{"formula": "bare Cu(111) versus amorphous Al2O3 with 7.2 OH per nm²", "case": "initial uptake of isopropoxodimethylaluminium with no inhibitor, precursor at 10 Pa", "xc": "transition-state theory on rev-vdW-DF2//r²SCAN+rVV10 (no better than guessing on published processes)", "remark": "this method missed its lab check on sticking probabilities; first steps on ideal surfaces, not a film's selectivity; one patch of a glass that a learned potential made; the limits are for a further step that takes 1 s or no time; the slab has a lower form; this approach missed its lab check on selectivity; uptake on Al2O3 may be too high; uptake on Cu(111) may be too high", "lower bound on the orders of magnitude by which uptake is faster on Cu(111) than on Al₂O₃ at 250 °C": -1.3, "lower bound on the orders of magnitude by which uptake is faster on Cu(111) than on Al₂O₃ at 350 °C": -1.9, "log10(uptake rate on Cu(111) / uptake rate on Al₂O₃) at 250 °C, upper limit": -0.1, "log10(uptake rate on Cu(111) / uptake rate on Al₂O₃) at 350 °C, upper limit": -0.4}
{"formula": "the reaction CH2CHCH2* + O* → CH2CHCH* + OH* on Ni(111)", "xc": "rev-vdW-DF2", "remark": "not checked against measurements", "reaction energy with each species adsorbed separately [eV]": 0.22}
{"formula": "α-cristobalite SiO2(101) with 4.9 Cl per nm²", "case": "full inhibitor layer of aniline (bound by aniline + Cl* → C6H6N* + HCl), 1.63 nm² cell, 4.9 molecules per nm²", "xc": "optB88-vdW//r²SCAN+rVV10", "remark": "r2SCAN+rVV10 missed its lab check on layers' densities and losses; this layer may not form", "mean reaction energy per molecule [eV]": -0.18, "re-adsorption reaction energy of the least strongly bound molecule [eV]": -0.29}
{"formula": "polar orthorhombic HfO₂ (space group 29) with a cation-site Ce fraction of 3.12%", "case": "all stresses relaxed to zero, one SQS model Hf₃₁CeO₆₄, homogeneous (not domain-wall) switching with polar and spacer layers swapped", "xc": "HSE06 on r²SCAN+rVV10 geometries", "remark": "another path to the same state is lower", "calculated energy gap (at the transition state) [eV]": 4.22}
{"formula": "elementary step Pt(CH₂)(CH₃)* → Pt(CH₃)* + CH₂* on Si-terminated PtSi(011) (b < a < c setting)", "xc": "rev-vdW-DF2", "remark": "this method puts whole depositions too far uphill", "reaction energy with each species adsorbed separately [eV]": 0.00}
{"formula": "extra sodium atom in amorphous SiOₓ where x = 1.5", "case": "+1 charge state, average over supercells", "xc": "r2SCAN", "remark": "the glass is a bond-switching model", "net spin moment at the migration saddle point [μB]": 0, "distance between Na and the closest neighboring atom in the activated state of migration [Å]": 2.23, "network deformation energy of the glass in the activated state of the diffusion hop [eV]": 0.45}
{"formula": "Cu substituting for Co at the Σ11 (113)[1-10] symmetric tilt grain boundary in fluorite CoSi2", "case": "1.07 solute atoms per nm²", "xc": "r2SCAN", "remark": "the solute's site lies off the boundary plane", "minimum Cu-Si distance [Å]": 2.34, "minimum Cu-Co distance [Å]": 2.65, "normal expansion relative to the clean grain boundary [Å]": 0.01}
{"formula": "hydroxylated monoclinic ZrO₂ (1̄11) facet with 4.5 μ-OH groups per nm²", "case": "Zr atom (in C4H13N2OZr; bonded to 2 N and O, and to 2 O of the surface) of the adsorbed product of the step O-Zr(NMe2)3* + H2O → O-Zr(NMe2)2(OH)* + HNMe2 (earlier: Zr(NMe2)4 binds at O-H and loses NMe2 as HNMe2), adsorbed at an areal density of 0.75/nm²", "xc": "r²SCAN ΔSCF on r²SCAN+rVV10 geometries", "remark": "its lab check passed, but had no case like this; its calibration, in a metal, may not carry over; the product may have lower forms; less sure for a transition metal in a compound", "Zr 3d5/2 binding energy (referenced to the vacuum level of the adsorbate-free surface, calibrated to one measured line) [eV]": 185.57}
{"formula": "the gas-phase silylation B(CH3)3 + Si2H6 → CH3B(CH3)SiH3 + SiH3CH3", "xc": "transition-state theory with Eckart tunneling on PBE0-D3(BJ)//ωB97X-D3(BJ)", "remark": "not checked against measurements", "common logarithm of the high-pressure limiting rate coefficient in cm³ molecule⁻¹ s⁻¹ at 100 °C": -37.1, "common logarithm of the high-pressure limiting rate coefficient in cm³ molecule⁻¹ s⁻¹ at 200 °C": -32.4, "common logarithm of the high-pressure limiting rate coefficient in cm³ molecule⁻¹ s⁻¹ at 300 °C": -29.3, "common logarithm of the high-pressure limiting rate coefficient in cm³ molecule⁻¹ s⁻¹ at 400 °C": -27.1}
{"formula": "Heusler InNi₂Mg", "case": "r2SCAN-relaxed structure", "xc": "HSE06 + Boltzmann transport with a constant mean free path", "remark": "not checked against measurements", "transverse Lorentz-force magnetoresistance Δρ/ρ (mean over three axes, B × MFP = 100 T nm) [%]": 1.2, "transverse Lorentz-force magnetoresistance Δρ/ρ (mean over three axes, B × MFP = 1000 T nm) [%]": 24, "ordinary (orbital) longitudinal magnetoresistance averaged over three axes at a field–mean-free-path product of 100 T nm [%]": 0.15, "ordinary (orbital) longitudinal magnetoresistance averaged over three axes at a field–mean-free-path product of 1000 T nm [%]": 4.4}
{"formula": "gaseous Mo(dmae)⁻", "case": "quintet, rearranged, anion of: (2-dimethylaminoethoxo)molybdenum", "xc": "ωB97X-D3(BJ)", "remark": "a ground state's spin is unsure", "ZPE [eV]": 3.903}
{"formula": "wurtzite AlN", "case": "Znᵢ migration, path: the lowest for long-range travel within one plane, charge 0", "xc": "HSE06", "remark": "not checked against measurements", "E_mig [eV]": 0.43}
{"formula": "gas-phase reaction Al(C2H5)Br2 → Al(CH2)Br2 + CH3", "xc": "a collision-limit estimate on CCSD(T)//PBE0-D3(BJ) with Lindemann falloff", "remark": "not checked against measurements", "log₁₀ kub (s⁻¹), upper bound at T = 300 °C and p(N₂) = 100 Pa": -12.6}
{"formula": "Al adatom on a CsCl-type RhAl(211) surface terminated by both Al and Rh atoms", "case": "bulk-truncated surface", "xc": "RPBE + transition-state theory with r²SCAN vibrations", "remark": "the same calculation in r2SCAN missed its lab check on pure metals' adatoms; this ideal face wouldn't be stable in equilibrium", "base-10 logarithm of the defect diffusion coefficient (cm²/s) parallel to [011̄] at 300 °C": -12.0, "log₁₀ δD (surface mass transport, cm³/s, 100 °C, along [011̄], stoichiometric)": -29.0, "log₁₀ δD (surface mass transport, cm³/s, 300 °C, along [011̄], stoichiometric)": -22.4, "log₁₀ δD (surface mass transport, cm³/s, 400 °C, along [011̄], stoichiometric)": -20.6}
{"formula": "gaseous WF4", "case": "name: tungsten tetrafluoride", "xc": "ωB97M-V without VV10//ωB97X-D3(BJ)", "remark": "not checked against measurements", "static isotropic electronic polarizability α_iso [Å^3]": 6.34}
{"formula": "gaseous RhMe(CO)2", "case": "name: dicarbonyl(methyl)rhodium", "xc": "B2GP-PLYP-D3(BJ)//ωB97X-D3(BJ)", "remark": "not checked against measurements", "vertical ionization potential [eV]": 8.64, "adiabatic ionization energy (AIE) [eV]": 8.05, "vertical electron affinity [eV]": 1.09, "EA_ad [eV]": 1.52, "vertical detachment energy (VDE) of the anion [eV]": 1.97}
{"formula": "intermediate complex in the ligand exchange MoO₂Br₂ + BH₃ → MoH(O)₂Br + BH₂Br in the gas phase", "case": "singlet, whose only reacting bonds are the old Mo-Br and the new Mo-H, off the path", "xc": "ωB97M-V//ωB97X-D3(BJ)", "remark": "not checked against measurements", "ΔH_298 with respect to the isolated reactants [kJ/mol]": -79.9}
{"formula": "the gas-phase dissociative ionization e⁻ + Al(OH2) → Al + H2O⁺ + 2 e⁻", "xc": "CCSD(T)//ωB97X-D3(BJ)", "remark": "not checked against measurements; a structure keeps a stray imaginary mode; the neutral has a lower form", "thermochemical onset at 0 K [eV]": 12.85}
{"formula": "AlN (wurtzite), Mg content 6.25% and W content 2.08% of cation sites", "case": "σ = 0, monodomain, single SQS configuration, Al₄₄Mg₃WN₄₈", "xc": "HSE06", "remark": "the same calculation in r2SCAN+rVV10 missed its lab check", "piezoelectric strain coefficient d33 [pm/V]": 6.7, "piezoelectric strain coefficient d31 [pm/V]": -2.6, "piezoelectric strain coefficient d15 [pm/V]": -2.6, "effective d33,f of a film clamped by its substrate, along c [pm/V]": 4.99}
{"formula": "the reaction CCHCHCHC(C)CC* → CCHCHCHCC* + C2* on Mo(321)", "xc": "r²SCAN+rVV10//rev-vdW-DF2", "remark": "the same calculation in rev-vdW-DF2 missed its lab check", "activation energy from the adsorbed reactant [eV]": 0.36}
{"formula": "Y single atom + V_S(top) + V_S(bottom), same column, in free-standing 1H-MoS₂ monolayer", "case": "saddle-point geometry for through-sheet diffusion", "xc": "r²SCAN+rVV10", "vertical distance from the sheet midplane [Å]": 0.51, "Bader charge of Y [e]": 1.41, "Hirshfeld spin population of Y, N↑ − N↓ [μB]": 0.12, "total spin moment of the cell [μB]": 1, "shortest Y-Mo distance [Å]": 2.55, "shortest Y-S distance [Å]": 2.75}
{"formula": "a-Al₂O₃ with an OH site density of 7.2 sites/nm²", "case": "reaction Mo(CO)6 → Mo(CO)5* + CO at a full inhibitor layer of HCOOH (bound by HCOOH + OH* → CHO2* + H2O; 4.5 per nm²), 1.11 nm² supercell, gas pressure 10 Pa", "xc": "transition-state theory on HSE06-D3(BJ)//r²SCAN+rVV10", "remark": "not checked against measurements; from a constrained structure, not a true saddle; one patch of a glass that a learned potential made; the slab has a lower form; with estimated vibrations", "log10 of the forward rate constant from the adsorbed state (s⁻¹) at 250 °C": -10.3}
{"formula": "amorphous Ga-Zn oxide (Ga:Zn = 1:1)", "case": "O atom (neighbours Ga at 1.85 Å (which has 4 O), Zn at 1.94 Å (3 O), Zn at 2.02 Å (4 O), Zn at 2.09 Å (3 O); 2.77 Å from the defect) at an O vacancy (charge +1; the missing O was bonded to 4 Zn; nearest metals Zn at 1.9 Å, Zn at 1.9 Å, Zn at 2.1 Å, Zn at 2.8 Å and Ga at 3.3 Å)", "xc": "r2SCAN", "remark": "a learned potential made the glass; this form is never the stable one in HSE06", "l = 0 component of the spin population in the atom's PAW augmentation sphere [electrons]": 0.008, "p contribution to the atom's net spin in its projector augmented-wave (PAW) sphere [electrons]": 0.059}
{"formula": "reaction Ru(C6H6)(chd)* → Ru(cyclo[CCHCHCHCHCH])(chd)* + H* on Ru(0001) precovered with 10.1 H per nm²", "case": "1.59 nm² cell, chd: 1,3-cyclohexadiene", "xc": "RPBE//rev-vdW-DF2", "remark": "the search may have missed a lower arrangement of the layer; the reactant is unbound in this method, so this means little", "activation energy from the adsorbed reactant [eV]": 0.45}